Computed values

With DFT (r2SCAN), we obtain for rhenium substituting for carbon (Re_C) in orthorhombic Si2CN4 (Aea2) a closest rhenium–nitrogen distance, charge state +3 of 1.70 angstrom, a displacement of Re from the lattice site in charge state +3 of 2.05 angstrom, a closest rhenium–nitrogen distance, charge state +2 of 1.72 angstrom, a displacement of Re from the lattice site in charge state +2 of 1.05 angstrom, a closest rhenium–nitrogen distance, charge state +1 of 1.72 angstrom and a displacement of Re from the lattice site in charge state +1 of 1.12 angstrom.